Simulation summary

Calculations on tricarbonyl(trimethylenemethane)ruthenium adsorbed on a full inhibitor layer of trimethoxy(propyl)silane (bound by Si(nPr)(OMe)3 + H* → SiC5H13O2* + CH4O; 2.3 per nm²), less one molecule per cell, on hydroxylated m-ZrO2(-111) slab carrying 4.5 bridging OH per nm² (1.33 nm² periodic slab model) with r2SCAN+rVV10 yield a minimum O(molecule)–Zr(surface) distance of 2.61 angstrom, a precursor Ru height above the top non-hydrogen atom of the undisturbed layer of -1.4 angstrom and a net Bader charge of the adsorbed molecule of 0.00 e.